Simulation summary

| Formula | Symmetry | System | Method | Remark | Result |
|---|---|---|---|---|---|
| AuCuIn | - | (001) film, about 14 Å thick (on the ordered crystal's own axes), with Sn for the outermost In | DFT-PBEsol | doubtful | N(E) within ~0.2 eV of EF 0.384 states/eV per atom |
| BaMgAuGa2 | Imm2 | (100) surface, 4.5 Å film | r2SCAN+SOC | - | N(E) within ~0.2 eV of EF 0.445 states/eV per atom |
| (100) Sr3BiS4 surface | I4/mmm, No. 139 | d_slab = 15.0 Å | DFT-HSE06 | - | N(E) within ~0.2 eV of EF 0.085 states/eV per atom |
| Rh3Co4 | R-3m | (11-20) surface, 6.5 Å film | DFT-r2SCAN | - | N(E) within ~0.2 eV of EF 0.866 states/eV per atom; largest local spin magnetic moment μ_spin 2.214 μ_B |
| (110) TiTaNbMo6 surface | Fmm2, No. 42 | d_slab = 8.6 Å | DFT-PBEsol | - | N(E) within ~0.2 eV of EF 0.904 states/eV per atom |
| HfVS2Se2 | Pm | sheet, 2 layers | HISS | - | N(E) within ~0.2 eV of EF 0.208 states/eV per atom; spin polarization around the Fermi energy 47.07 %; largest local spin magnetic moment μ_spin 1.714 μ_B |
| (110) MoRu2Ni2 surface | I4mm, No. 107 | d_slab = 5.5 Å | DFT-r2SCAN | - | N(E) within ~0.2 eV of EF 1.208 states/eV per atom |
| Np2Ni2In | P4/mbm, No. 127 | - | DFT-r2SCAN | not the ground state | N(E) within ~0.2 eV of EF 1.044 states/eV per atom; spin polarization around the Fermi energy 44.23 %; largest local spin magnetic moment μ_spin 3.666 μ_B |
| BaPt4Si4 | I4/m | (100) surface, 4.2 Å film | optPBE-vdW | doubtful | N(E) within ~0.2 eV of EF 0.442 states/eV per atom |
| TiNb2Mo6 | P-1, No. 2 | - | DFT-PBEsol | - | N(E) within ~0.2 eV of EF 0.645 states/eV per atom; shear modulus (VRH average) 92.46 GPa; E_Hill 245.5 GPa; Poisson's ratio from the Hill-averaged bulk and shear moduli 0.328; longitudinal acoustic velocity (polycrystalline average) 6.167 km/s; polycrystalline transverse sound velocity 3.121 km/s |
| PuNiC2 | Amm2, No. 38 | - | TM | - | N(E) within ~0.2 eV of EF 0.979 states/eV per atom; Fermi-surface average of vF 1.308 10⁵ m/s; spin polarization around the Fermi energy 70.36 %; largest local spin magnetic moment μ_spin 4.971 μ_B |
| W6Ag | R-3, No. 148 | - | r2SCAN+SOC | - | N(E) within ~0.2 eV of EF 0.456 states/eV per atom |
| (100) NiAu4 surface | I4/m, No. 87 | d_slab = 9.5 Å | DFT-PBEsol | - | N(E) within ~0.2 eV of EF 0.582 states/eV per atom |
| (11-20) Hf2Ta2CN3 surface | P-3m1, No. 164 | d_slab = 7.7 Å | DFT-PBEsol | - | N(E) within ~0.2 eV of EF 0.571 states/eV per atom |
| (100) ZrRhAg2 surface | I4/mmm, No. 139 | d_slab = 7.6 Å | DFT-r2SCAN | - | N(E) within ~0.2 eV of EF 0.508 states/eV per atom |
| YPo | Fm-3m, No. 225 | - | TM | - | N(E) within ~0.2 eV of EF 0.671 states/eV per atom; Fermi-surface average of vF 6.935 10⁵ m/s |
| (010) Cu2InSe2S surface | Cc, No. 9 | d_slab = 11.7 Å | DFT-HSE06 | - | N(E) within ~0.2 eV of EF 0.463 states/eV per atom |
| Fe2Pd3Au | P4/mmm, No. 123 | - | DFT (LDA) | - | N(E) within ~0.2 eV of EF 0.742 states/eV per atom; spin polarization around the Fermi energy -59.14 %; largest local spin magnetic moment μ_spin 3.024 μ_B |
| (100) Hf5TiN5 surface | C2/m, No. 12 | d_slab = 14.1 Å | DFT-r2SCAN | - | N(E) within ~0.2 eV of EF 0.413 states/eV per atom |
| HfNb2Se6 | C2/m | sheet, 2 layers | r2SCAN+SOC | - | N(E) within ~0.2 eV of EF 0.558 states/eV per atom |
| (100) Sc2Cu2In surface | P4/mbm, No. 127 | d_slab = 10.7 Å | DFT-r2SCAN | - | N(E) within ~0.2 eV of EF 0.875 states/eV per atom |
| (100) CaTiIr2Ge surface | I-4m2, No. 119 | d_slab = 6.0 Å | mBEEF | - | N(E) within ~0.2 eV of EF 0.520 states/eV per atom |
| (100) AuCu8 surface | I4/mmm, No. 139 | d_slab = 11.6 Å | DFT-PBEsol | - | N(E) within ~0.2 eV of EF 0.287 states/eV per atom |
| Ru5Rh | - | (100)-cut slab, thickness ≈ 12 Å, indexed as {10-11} in the underlying hexagonal cell, Ni substituted for the outermost Ru | DFT-HSE06 | - | N(E) within ~0.2 eV of EF 0.847 states/eV per atom |